reaction Ti(CH3)Cp2* → Ti(CH3)(Cp)* + (Cp)* on Si-terminated C49-TiSi2(021) (axes a < c < b) | rev-vdW-DF2 (remark: DFT didn't follow the whole path) | breaking Ti-C bond distance at the TS 2.44 Å | magnitude of the imaginary frequency at the transition state in the rigid-slab approximation 80 cm^-1 | transition-state net Bader charge of the adsorbate -0.12 e | change in forward activation energy on including zero-point energy -0.08 eV